DFT results

With PET-MAD-S 1.6 (machine-learned potential), we obtain for AlIn2GaAs2Bi2 (space group Pmm2) a cell volume per atom of 30.1 Å^3/atom.
With DFT-LDA, we obtain for PbSiF6 (space group R-3) (+1% biaxial strain in the (10-10) plane) a cell volume per atom of 12.7 Å^3/atom.
Calculations on NbP (space group P-6m2) (+1.5% biaxial strain in the (0001) plane) with DFT (PBEsol) yield a cell volume per atom of 15.9 Å^3/atom.
Calculations on monoclinic Bi2TiMoO8 (space group No. 5) with DFT (PBE) yield a cell volume per atom of 13.5 Å^3/atom.